| Crystal | Symmetry | Case | measured | Functional | Remark | Result |
|---|---|---|---|---|---|---|
| amorphous gallium-zinc oxide (5:1 Ga:Zn) | - | Ga atom (bonded to 5 O at 1.87 to 2.11 Å), quenched structure 2, no defects | - | LAK on r2SCAN geometries | such values missed their lab check; a learned potential made the glass | gallium-71 quadrupolar coupling C_Q 11.5 MHz |
| adsorbate-free Mo (110) facet | - | surface Mo atom (bonded to 10 Mo, and to F of the adsorbate; 0.1 Å above the adsorbate-free surface's top heavy atom; one of 3 alike) beside intact adsorbed HfF4, 0.89 nm⁻² coverage | - | r2SCAN+rVV10 | - | shortest Mo–Mo bond 2.68 Å; upper end of the Mo–Mo bond-length range 3.20 Å; Mo(surface)-F(adsorbate) bond distance 2.19 Å |
| bare (100) face of TiN | - | reaction InCp → C5H4In* + H* (by C-H scission, on the surface's metal atoms; InCp = (cyclopentadienyl)indium), A = 1.16 nm², P = 10 Pa | - | transition-state theory on optB88-vdW//r2SCAN+rVV10 | r2SCAN+rVV10 missed its lab check on sticking probabilities; assumes that the H is carried off; its electronic state is in doubt; with estimated vibrations | log10 of the net rate per site in s⁻¹ at 150 °C, ignoring competing reactions -9.9; log10 of the net rate per site in s⁻¹ at 250 °C, ignoring competing reactions -7.9; log10 of the net rate per site in s⁻¹ at 350 °C, ignoring competing reactions -6.6; log10 of the net rate per site in s⁻¹ at 450 °C, ignoring competing reactions -5.6 |
| unsupported (001) nanosheet comprising 6 cationic layers of m-HfO2 (P21/c) | - | 2×1 cell, bare, doped with 2 Al for Hf and 1 O vacancy per 53 Å² cell, dopants in the outermost cation layer | - | r2SCAN+rVV10 | not checked against measurements | average effective coordination number of Al 4.3; average bond length around aluminum 1.833 Å; mean Al Bader charge 2.49 e; distance between the two closest Al atoms 3.71 Å; shortest Al–V_O distance 2.55 Å; mean change in the vectors of bonds distant from the dopant sites 0.01 Å |
| atomic H adsorbed on Si-terminated tetragonal MoSi2(112) precovered with 1.6 N(CH3)2 per nm² | - | 1.24 nm² surface supercell | - | RPBE//rev-vdW-DF2 | the same calculation in rev-vdW-DF2 missed its lab check on clean surfaces | ΔE_f (vs. H2(g)) -0.40 eV; coverage-induced change in adsorption energy from the clean surface (positive if weaker) 0.08 eV |
| the reaction NH3* + Cl* → NH2* + HCl* on Si-terminated NiSi2(111) | - | - | - | harmonic transition-state theory on optB88-vdW//rev-vdW-DF2 | the same calculation in rev-vdW-DF2 missed its lab check on barriers | log10 of the reverse reaction rate per site in s⁻¹ at unit coverages and 300 °C 13.1 |
| diamond cubic Si | Fd-3m | O interstitial next to a F interstitial, charge 0, spin 1/2, about Cs symmetry, nucleus: Si with 4 Si at 2.31 to 2.36 Å, 2.31 Å from the atom with the most spin, mean of 2 alike | - | HSE06 | this charge is never the stable one; the isotropic part lacks core polarization | isotropic ²⁹Si hyperfine parameter A_iso -38.5 MHz; axial component b of the ²⁹Si hyperfine tensor (A∥ = a + 2b) -0.36 MHz |
| LuNi2B2C | I4/mmm | r2SCAN-optimized geometry | - | r2SCAN + Boltzmann transport with a constant mean free path | this method missed its lab check | low-field ordinary Hall constant at 295 K for a field applied along the a direction (positive if hole-like) -2.52 ×10⁻¹⁰ m³/C; low-field ordinary R_H (295 K, H ∥ c) -2.34 ×10⁻¹⁰ m³/C; ordinary Hall coefficient R_0 in the weak-field limit at 295 K, averaged over directions (negative for electron-like carriers) -2.46 ×10⁻¹⁰ m³/C |
| zinc-blende GeSi | - | Si-site W | - | r²SCAN | - | Bader charge on W for defect charge state q = 0 0.55 e |
| gas-phase electron-impact dissociative ionization PtF + e⁻ → F⁺ + Pt + 2e⁻ | - | - | - | r2SCAN-D4//ωB97X-D3(BJ) | not checked against measurements; a ground state's spin is unsure | thermodynamic threshold energy at 0 K 21.13 eV |
| gas-phase reaction ZnMeCl → ZnMe + Cl | - | - | - | a collision-limit estimate on r2SCAN-D4//PBE0-D3(BJ) | not checked against measurements | log10 of the upper-bound first-order rate constant (s⁻¹) in the high-pressure limit at 200 °C -33.5; log10 of the upper-bound first-order rate constant (s⁻¹) in the high-pressure limit at 300 °C -24.7; log10 of the upper-bound first-order rate constant (s⁻¹) in the high-pressure limit at 400 °C -18.6 |
| aqueous conversion of [Pb(SO4)(H2O)3] (pyramidal, with the ion at the apex, singlet, ligand bound by 1 sulfuryl O) to [Pb(SO4)(H2O)5] (pentagonal pyramidal, singlet, ligand bound by 1 sulfuryl O) | - | balanced by liquid water; ligand, in any protonation state: sulfate | - | ωB97M-V/SMD//B3LYP-D4 with 12 explicit outer waters and a learned potential's vibrations | not checked against measurements; unsure by about 10 kJ/mol | standard ΔG at 25 °C 3.0 kJ mol⁻¹ |
| α-cristobalite SiO2(101) with 4.9 NH2 per nm² | - | band of the umbrella of CH3 bonded to N (3 modes per cell) at the reacting site after the step N-H* + Hf(NEtMe)4 → N-Hf(NEtMe)3* + HNEtMe, 1.6 nm² cell | - | PBEsol | such values missed their lab check in r2SCAN+rVV10; one of several forms of this termination; the product may have lower forms | mean harmonic wavenumber weighted by IR intensity 1370 1/cm |
| alpha-Al2O3 | - | Al-site Mg, charge 0, spin 1/2, about C1 symmetry, nucleus: Mg with 6 O at 1.90 to 2.34 Å, part of the defect, 2.34 Å from the atom with the most spin | - | DD-PBE0 on HSE06 geometries | the isotropic part lacks core polarization | isotropic part of the ²⁵Mg hyperfine tensor 2.42 MHz; dipolar hyperfine constant b(²⁵Mg) with A∥ = a + 2b -0.44 MHz |
| cyclopentadienyl complex [AlCp(CH3CH(CH2)CH3)2] on the (Al,Rh)-terminated RhAl(110) facet | - | - | - | detailed balance with unit sticking on optB88-vdW//rev-vdW-DF2 | the same calculation in rev-vdW-DF2 missed its lab check on binding energies; some starts fell apart, so it may be short-lived | lg(k_des/s⁻¹) at T = 200 °C -6.4; lg(k_des/s⁻¹) at T = 300 °C -1.7; lg(k_des/s⁻¹) at T = 400 °C 1.5 |
| zinc-blende GaAs | F-43m | Ti on Ga's site, net spin 0 μB at charge +1 and 1 μB at charge 0 | GaAs (F-43m): defect level above the valence band 0.6 eV (for Ti, donor, substitutional, DLTS), defect level below the conduction band 1 eV (for Ti, donor, substitutional, DLTS and capacitance transient) | r²SCAN | this method missed its lab check | donor level (0/1+) above E_v 0.38 eV; donor level (0/1+) below E_c 0.58 eV |
| the reaction MoO2(NH2)Cl2* → MoO2(NH)Cl2* + H* on Mo/N-terminated β-Mo2N(001) | - | - | - | RPBE//rev-vdW-DF2 | - | energy barrier for the surface reaction from the adsorbed initial state 1.68 eV |
| Mg2Ir5BeB2 | P4/mbm | r2SCAN-optimized geometry | - | LAK | - | resistivity–mean free path product for transport along a, constant-λ approximation 20.4 ×10⁻¹⁶ Ω m²; ρ₀λ product along c (constant mean free path approximation) 6.70 ×10⁻¹⁶ Ω m²; ρλ (constant λ, from direction-averaged σ) 12.1 ×10⁻¹⁶ Ω m² |
| gas-phase dissociation Rh(MeCp)(C2H4) → Rh(C2H4) + MeCp | - | - | - | r2SCAN-D4//ωB97X-D3(BJ) | not checked against measurements | ΔE_diss(0 K) 3.27 eV |
| the gas-phase reaction [Al(nPr)3]2 → 2 Al(nPr)3 | - | - | - | a collision-limit estimate on ωB97M(2)//PBE0-D3(BJ) | not checked against measurements | log10 of the upper-bound first-order rate constant (s⁻¹) in the high-pressure limit at 200 °C 10.8; log10 of the upper-bound first-order rate constant (s⁻¹) in the high-pressure limit at 300 °C 12.3 |
| Ni5Al3 | Cmmm | r2SCAN cell and atomic positions, with b > a > c | - | LAK | - | v_F (Fermi-surface average) 4.22 ×10⁵ m/s |
| amorphous HfO2 with no terminating surface groups | - | reaction SiMe3(NMe2) → SiMe3* + NMe2* (SiMe3(NMe2) = (dimethylamino)trimethylsilane), A = 1.19 nm², P = 10 Pa | - | transition-state theory on ωB97M-V//r2SCAN+rVV10 | r2SCAN+rVV10 missed its lab check on sticking probabilities; a lower path may exist; one patch of a glass that a learned potential made | log10 of the net rate per site in s⁻¹ at 150 °C, ignoring competing reactions 2.5; log10 of the net rate per site in s⁻¹ at 250 °C, ignoring competing reactions 4.0; log10 of the net rate per site in s⁻¹ at 350 °C, ignoring competing reactions 4.2; log10 of the net rate per site in s⁻¹ at 450 °C, ignoring competing reactions 3.6 |
| slab model of the orthorhombic Pca21 ZrO2 (011) surface (free-standing, 8 cation layers) | - | polar axis [001], adsorbed species: OH⁻ (positive face) and H⁺ (negative face), 2 each per 38 Å² | - | one-shot HSE06 on r2SCAN+rVV10 orbitals and geometries | not checked against measurements; includes the effect of the field from its faces' net charge | surface excess energy per unit area relative to the parent crystal and gaseous H2O at 0 K, averaged over both sides 0.998 J m⁻²; ΔE vs. bulk m-phase (P21/c) and free H2O at 0 K 356.9 meV per cation |
| parallel bilayer of InSe in AbbA AbbA stacking | - | 0.5 GPa out-of-plane compression, bottom-to-top site notation, anions capitalized | - | HSE06-D3(BJ) on r2SCAN+rVV10 geometries | not checked against measurements; sensitive to the layer spacing, which this method didn't relax | energy (enthalpy) relative to AbbA BccB stacking 169.26 meV per unit cell |
| low-density a-InGaZnO4 model with ρ = 4.75 g·cm⁻³ | - | In atom (bonded to 5 O; to 6 O without the defect; 2.01 Å from the defect) at an O vacancy (charge 0; the missing O was bonded to 3 In; nearest metals In at 1.7 Å, In at 1.9 Å, In at 2.0 Å, Zn at 3.1 Å and Zn at 3.4 Å) | - | r²SCAN | not checked against measurements; a learned potential made the glass; with the core hole its sign may differ | initial-state In 1s binding energy relative to the average for indium in the defect-free film 0.46 eV; initial-state indium 1s core-electron binding energy minus that of the same atom without the defect 0.57 eV |
| amorphous indium-zinc oxide (1:2 In:Zn) | - | Zn atom (bonded to 4 O at 1.91 to 2.02 Å) (the higher in coupling of 2 such), quenched structure 1, no defects | - | HSE06 on r2SCAN geometries | such values missed their lab check; a learned potential made the glass | ⁶⁷Zn C_Q 30.7 MHz |
| gas-phase reaction Sn(OiPr)2 → Sn(OH)(OiPr) + propene | - | - | - | transition-state theory on PBE0-D3(BJ) | not checked against measurements | log10(k∞/s⁻¹) at 200 °C -13.7; log10(k∞/s⁻¹) at 300 °C -8.8; log10(k∞/s⁻¹) at 400 °C -5.4 |
| monoclinic (P21/c) Hf0.5Zr0.5O2 with Zn on 3.12% of the cation sites and compensating vacancies on 1.56% of the O sites | - | clamped to the polar phase's (111) plane at -2% biaxial strain, in its own lowest orientation, one quasi-random Zr16Hf15ZnO63 cell | - | r2SCAN+rVV10 | the monoclinic phase is strongly distorted | effective CN of Zn 4.9; mean bond distance of Zn to its bonded neighbours 2.073 Å; effective CN of Hf 6.4; mean bond distance of Hf to its bonded neighbours 2.110 Å; effective CN of Zr 6.3; mean bond distance of Zr to its bonded neighbours 2.124 Å |
| gaseous BMe(NH2) | - | name: amido(methyl)boron | - | binary-encounter-Bethe (BEB) theory on Hartree-Fock orbitals with an ωB97M-V threshold | not checked against measurements | 8 eV total electron ionisation (EI) cross-section 0.115 Å²; 10 eV total electron ionisation (EI) cross-section 0.442 Å²; 12 eV total electron ionisation (EI) cross-section 0.731 Å²; 15 eV total electron ionisation (EI) cross-section 1.39 Å²; 20 eV total electron ionisation (EI) cross-section 2.98 Å²; 30 eV total electron ionisation (EI) cross-section 5.35 Å² |
| wurtzite GaN | P6_3mc | Ga-site Hg, lowest-energy configuration for each charge state | GaN (P63mc): defect level above the valence band 0.41 eV (for Hg, acceptor) | DD-r2SCAN | not checked against measurements | acceptor level (1-/0) above E_v 1.01 eV; shift per unit pressure of the (0/-1) defect level measured from the valence band edge, E_T − E_V 0 meV/GPa; linear pressure coefficient of E_CBM − ε(0/-1) 38 meV/GPa |
| SiBrI3 adsorbed on Si-terminated TaSi2(10-12) | - | - | - | detailed balance with unit sticking on r2SCAN+rVV10//rev-vdW-DF2 | the same calculation in rev-vdW-DF2 missed its lab check on binding energies; some starts fell apart, so it may be short-lived | lg(k_des/s⁻¹) at T = 200 °C 10.4; lg(k_des/s⁻¹) at T = 300 °C 11.5; lg(k_des/s⁻¹) at T = 400 °C 12.3 |
| Ge (Fd-3m) with Bi on 0.781% of the Ge sites (3.4×10²⁰ cm⁻³) | - | periodic array of neutral dopants, at the undoped r2SCAN lattice, no spin-orbit coupling, conduction band edge taken at L | - | r²SCAN | not checked against measurements | Γ-valley offset from the conduction band edge in the undoped material -0.062 eV; doping-induced change in the conduction valley offset E_Γ − E_c 0.012 eV; E_c(0.81 ΓX) − E_CBM in the undoped host 0.346 eV; doping-induced change in the Δ-valley energy (k = 0.81 ΓX) relative to the conduction band edge 0.000 eV |